Simulation summary

single Al adatom on 1.5% biaxially tensile-strained Au(111)
functional: r2SCAN+rVV10
nearest Au neighbor distance in the transition-state geometry of the most favorable hop: 2.39 Å
perpendicular height at the transition state for the most favourable hop, referenced to the clean surface's highest atom: 1.54 Å
net Bader charge at the saddle point of the lowest-energy hopping path: 1.41 e
abs(μ_spin) on the adatom (Hirshfeld, easiest-hop saddle): 0.00 μB